| Formula | Space group | Theory | min. Cd–1NN distance [Å] | First-shell Cd bond distance (max.) [Å] |
|---|---|---|---|---|
| CdMg₅Te₆ | C2 | LDA | 2.791 | 2.801 |
| CdHgSTe | P2 | PBE | 2.533 | 2.630 |